First-principles data

Within HSE06 on r2SCAN geometries, an O atom (bonded to 2 In and 2 Zn at 2.04 to 2.21 Å) in amorphous InZnO_x (In/Zn = 1/2) (no defects, quench #4) (remark: such values missed their lab check; a learned potential made the glass) is found to have a ¹⁷O QCC (C_Q) of 2.01 MHz. rutile-structured TiO2 with Ti-site co-substitution of 1 Sc and 1 V per 16-f.u. supercell (energetically preferred among the configurations studied, no residual stress, space group No. 8 (Cm), a ≤ b (ideal rutile host axes), monodomain at 0 K with strain held fixed) was studied in r2SCAN+rVV10 with PBEsol's Born charges and ε∞ (remark: this method missed its lab check; the cell is polar, so this may be a frozen ferroelectric's response; undoped rutile TiO2 comes out much too soft), where its minimum principal static relative permittivity equals 189, its intermediate principal static dielectric constant equals 245 and its static dielectric constant εs (largest principal component) equals 254.